Simulation summary

crystal	system	theory	remark	isotropic hyperfine coupling constant A_iso of the 1H nucleus with the most spin density, charge state 0 [MHz]
interstitial H near the interface of pseudomorphic Al0.25Ga0.75N on GaN(0001)	5.3 Å into the GaN from interface 1, the Ga face, (0001), of GaN against Al0.25Ga0.75N, bonded to 1 N at charge +1, bonded to 3 Ga at charge -1	HSE06	one site in one model; this method missed its lab check	1198.2
interstitial H near the interface of monoclinic HfO2(001) on amorphous SiO2	3.4 Å into the amorphous SiO2 from interface 2, bonded to 1 O at charge +1, bonded to 1 Si at charge -1	HSE06	one site in one model; this method missed its lab check	1458.2
interstitial H near the interface of pseudomorphic Al0.5Ga0.5N on GaN(0001)	5.3 Å into the GaN from interface 1, the Ga face, (0001), of GaN against Al0.5Ga0.5N, bonded to 1 N at charge +1, bonded to 3 Ga at charge -1	HSE06	one site in one model; this method missed its lab check	1200.0
interstitial hydrogen near the interfaces of SiO₂ with the two polar faces of GaN	4.8 Å into GaN from interface 2, N face (000-1) of GaN against SiO₂, bonded to 1 N at charge +1 and to 3 Ga at charge -1	HSE06	one site in one model; this method missed its lab check	1163.4
hydrogen interstitial near the interface between orthorhombic Hf₀.₅Zr₀.₅O₂(100) and amorphous SiO₂	2.7 Å inside a-SiO₂ from interface 2, coordinated by 1 O (q = +1) or by 1 Si and 1 Zr (q = -1)	HSE06	one site in one model; this method missed its lab check	1452.8